Ba₃WO₆ (tribarium tungstate) [#2] | DFT-r2SCAN | average Ba vibrational frequency ω_av: 101 cm^-1 | average W vibrational frequency ω_av: 181 cm^-1 | average O vibrational frequency ω_av: 372 cm^-1
MnLa₂O₆ [#15], at a temperature of 600 K | r2SCAN+U | κ_lat: 1.7 W/mK | isotope-pure lattice thermal conductivity (LTC): 1.7 W/mK | polycrystalline lattice thermal conductivity (100 nm grain size): 1.5 W/mK | lattice component of thermal diffusivity: 0.63 mm²/s | isochoric heat capacity per unit volume: 2.70 MJ/(m³ K) | C_v-weighted anharmonic phonon linewidth as % of frequency: 7.5
MgBaSe₂ [#62] | r2SCAN+rVV10 (remark: without LO-TO splitting) | highest-frequency Γ mode without LO–TO splitting: 312 cm^-1
KNaSmNbO5 [P4/nmm] | DFT-r2SCAN | rms displacement of K along c at 298 K: 0.221 Å | root mean square atomic displacement (K, ⊥ c, 298 K): 0.124 Å | rms displacement of Na along c at 298 K: 0.093 Å | root mean square atomic displacement (Na, ⊥ c, 298 K): 0.092 Å | rms displacement of Sm along c at 298 K: 0.085 Å | root mean square atomic displacement (Sm, ⊥ c, 298 K): 0.070 Å
Bi4V2O11 [Cm] | DFT-HSE06 | clamped-ion dielectric permittivity ε(∞): 5.18 | refractive index (RI): 2.28 | birefringence magnitude: 0.057 | reflectance R (hν < E_g): 0.152 | electronic polarizability: 33.6 Å³ per formula unit; vs experiment: Bi2VO5.5 (alloy): refractive index = 2.4 (film, at 532 nm)
PtMgCa₂O₆ [#14], at a temperature of 300 K | DFT-r2SCAN | frequency ω at which the normalized cumulative κ_L reaches 50%: 73 cm^-1 | frequency ω at which the normalized cumulative κ_L reaches 90%: 150 cm^-1
Nd₂O₂Te (neodymium oxytelluride) [#139] | r2SCAN + spin-orbit coupling | σ_a/τ (undoped, 900 K): 0.00032 ×10¹⁸ per Ω m s | undoped conductivity σ along lattice vector c divided by scattering time τ at 900 K: 3.2e-05 ×10¹⁸ per Ω m s
Zn₃O(SO₄)₂ (zinc oxysulfate) [#11], electron transport | r2SCAN + spin-orbit coupling | Seebeck coefficient (1e+18 cm⁻³ doping, 900 K): -536 uV/K | Seebeck coefficient (1e+19 cm⁻³ doping, 900 K): -340 uV/K | Seebeck coefficient (1e+20 cm⁻³ doping, 900 K): -157 uV/K
NbLa₂KO₆ [#12], electron transport | r2SCAN + spin-orbit coupling | Seebeck coefficient (1e+18 cm⁻³ doping, 300 K): -649 uV/K | Seebeck coefficient (1e+19 cm⁻³ doping, 300 K): -450 uV/K | Seebeck coefficient (1e+20 cm⁻³ doping, 300 K): -254 uV/K | Seebeck coefficient (1e+21 cm⁻³ doping, 300 K): -74 uV/K
ZnNa₂Ge₂S₆ [#9] | DFT-r2SCAN | refractive index n for polarisation along θ = 82° from z, φ = 180° from x: 2.029 | n_b: 2.124 | refractive index n for polarisation along θ = 8° from z, φ = 0° from x: 2.148
SrBa₂BN₃ [#123], electron transport | r2SCAN + spin-orbit coupling (remark: The undoped crystal's own electrons and holes change the coefficient by 10 μV/K or more up to 10¹⁸ per cm³ at 900 K, and the second set's often at heavier doping and lower temperature too. Those values hang on the gap, and on giving electrons and holes the same relaxation time. r2SCAN usually makes a gap too narrow. HSE06 gives these bands a gap of 1.80 eV) | Seebeck coefficient (1e+18 cm⁻³ doping, 600 K): -504 uV/K | Seebeck coefficient (1e+19 cm⁻³ doping, 600 K): -308 uV/K | Seebeck coefficient (1e+20 cm⁻³ doping, 600 K): -134 uV/K | Seebeck coefficient (1e+21 cm⁻³ doping, 600 K): -82 uV/K
Cd4TeS3 [R3m] | r2SCAN + spin-orbit coupling (remark: The undoped crystal's own electrons and holes change the coefficient by 10 μV/K or more up to 10¹⁹ per cm³ at 300 K, up to 10¹⁹ at 600 K and up to 10²⁰ at 900 K, and the second set's often at heavier doping and lower temperature too. Those values, of which some even have their sign reversed, hang on the gap, and on giving electrons and holes the same relaxation time. r2SCAN usually makes a gap too narrow. HSE06 gives these bands a gap of 0.37 eV) | σ_a/τ (undoped, 300 K): 0.59 ×10¹⁸ per Ω m s | σ_a/τ (undoped, 600 K): 1.7 ×10¹⁸ per Ω m s | σ_a/τ (undoped, 900 K): 3.0 ×10¹⁸ per Ω m s | undoped conductivity σ along lattice vector c divided by scattering time τ at 300 K: 0.29 ×10¹⁸ per Ω m s | undoped conductivity σ along lattice vector c divided by scattering time τ at 600 K: 0.96 ×10¹⁸ per Ω m s | undoped conductivity σ along lattice vector c divided by scattering time τ at 900 K: 1.8 ×10¹⁸ per Ω m s